DFT results

La4Pt3Ni [Pmm2] by DFT (PBEsol) → electronic density of states near the Fermi level (within about 0.4 eV) 0.737 states/eV per atom
cubic Au-Ag-In compound AuAg3In8 [Pm-3m] by hybrid DFT (HSE06) → electronic density of states near the Fermi level (within about 0.4 eV) 0.314 states/eV per atom
orthorhombic NiAlO4 (nickel aluminum oxide) [Pmmm] by DFT (PBEsol) → electronic density of states near the Fermi level (within about 0.4 eV) 0.608 states/eV per atom, spin polarization P close to the Fermi level -47.60 %, largest on-site spin moment 0.295 μ_B
S3 Se1 Ta1 W1, P on the S site (site 1 of 3) in a sheet, 1 in every 18 substituted by DFT (r2SCAN) → electronic density of states near the Fermi level (within about 0.4 eV) 0.387 states/eV per atom